We ran rev-vdW-DF2 on surface-bound SiCl on the (111) facet of copper (0.9 nm² surface supercell) (remark: at best metastable in rev-vdW-DF2) and found that its work function Φ at 7.8 nm⁻² is 5.68 eV, its mean Bader partial charge summed over each adsorbate, at 7.8 adsorbates per square nanometer is 0.07 e, its work function Φ at 8.9 nm⁻² is 5.76 eV and its mean Bader partial charge summed over each adsorbate, at 8.9 adsorbates per square nanometer is 0.05 e. We ran r²SCAN+rVV10 on O-adsorbed NiAl(110) (θ = 13.0 O/nm², initially adsorbate-free surface) (surface unit cell of 0.92 nm²) (remark: a rebuilt layer, which a real surface needn't reach; r2SCAN+rVV10's magnetism here may be an artefact; this method missed its lab check on level shifts) and found that its work function is 5.35 eV and its change in work function from the unmodified surface is 0.48 eV. When initially bare TiN (100) (1.4 nm⁻² N → O) (surface unit cell of 0.71 nm²) is calculated with rev-vdW-DF2//r²SCAN+rVV10, the work function is 3.11 eV and the change in work function from the unmodified surface is -0.07 eV. We ran r²SCAN+rVV10 on pseudomorphic Hf on bare MgO(100) (2 monolayers) and found that its work function is 4.21 eV, its nearest-neighbor distance from the first layer to substrate O is 2.43 Å, its layer-resolved Hirshfeld spin moment per atom of the top layer, absolute value is 0.55 μB and its surface d-band center vs. E_F, top layer is 1.60 eV. We ran rev-vdW-DF2 on an acac adlayer on Al/Ir-terminated IrAl(110) (1.02 nm² cell, acac: acetylacetonate) (remark: lies above a mixture of thinner and denser layers in rev-vdW-DF2) and found that its work function Φ at 3.9 nm⁻² is 2.85 eV and its mean Bader partial charge summed over each adsorbate, at 3.9 adsorbates per square nanometer is -1.00 e. We ran r²SCAN+rVV10 on a coherent Al film on TiN(111) whose next N plane is entirely O (1-monolayer film) (remark: an idealized termination) and found that its work function is 3.42 eV, its nearest-neighbor distance from the first layer to substrate O is 1.83 Å, its Bader charge q per atom, first atomic layer is 0.59 e and its layer-resolved Hirshfeld spin moment per atom of the top layer, absolute value is 0.00 μB. We ran r²SCAN+rVV10 on an V(110) substrate with a pseudomorphic Ir coating (1-monolayer film) (remark: the slab's magnetism may be an artefact) and found that its work function is 4.87 eV, its nearest-neighbour distance between first-layer atoms and substrate V atoms is 2.56 Å, its Bader charge q per atom, first atomic layer is -0.52 e, its layer-resolved Hirshfeld spin moment per atom of the top layer, absolute value is 0.00 μB and its surface d-band center vs. E_F, top layer is -2.31 eV. When an unsupported (100) film with a thickness of 0.77 nm, made of Ir (Fm-3m) (slab of 4 atomic layers, ordered O adlayer (6.7 atoms/nm²) on the top surface) is calculated with RPBE on rescaled r²SCAN geometries (remark: this method missed its lab check on elements' work functions), the electron work function W, mean of the top and bottom sides is 5.73 eV.